We ran r2SCAN+rVV10 on an unsupported (110) nanosheet comprising 6 cationic layers of t-Hf0.5Zr0.5O2 (P42/nmc) (3.6 × 3.6 × 5.2 Å cell setting, Hf/Zr ordered in alternate layers, substitutional NH on 1 O site(s) per 26 Å² of each surface) (remark: not checked against measurements; it may have no barrier to the lower form; only metastable) and found that its mean cation–NH bond distance for 2-fold coordinated NH at the surface is 2.14 angstrom, its mean Bader charge qB of surface NH species shared by 2 metal centres is -1.17 e, its mean cation–O bond length for 2-coordinate O at the surface is 2.02 angstrom, its Bader partial charge averaged over surface oxygen atoms bridging 2 cations is -1.28 e, its mean cation–O bond length for 4-coordinate O at the surface is 2.23 angstrom and its Bader partial charge averaged over surface oxygen atoms bridging 4 cations is -1.35 e.